Compound	Symmetry	Theory	Result
ScZr4N4	I4/m	r2SCAN	density 6.41 g/cm³; energy above competing phases 44 meV/atom; cohesive energy 6.88 eV/atom; states at Fermi level 0.37 per eV per atom
Rb2CdSnTe4	I-42m	r2SCAN+rVV10	density 5.28 g/cm³; energy above competing phases -34 meV/atom; cohesive energy 2.86 eV/atom